formula  space group  functional  D_calc [g cm⁻³]  energy relative to the most stable decomposition products [meV atom⁻¹]  cohesive energy Ec [eV/atom]  D(EF) [per eV per atom]
hexagonal zirconium copper antimonide Zr₅CuSb₃  P6₃/mcm, hexagonal  r²SCAN  7.86  -60  5.22  0.48